1. CoPd2 in Immm: r2SCAN with spin-orbit coupling in second variation anisotropy constant K in r2SCAN 1.61 MJ/m³, anisotropy energy per magnetic atom in r2SCAN 0.418 meV, orbital moment of the most magnetic atom in r2SCAN 0.093 μB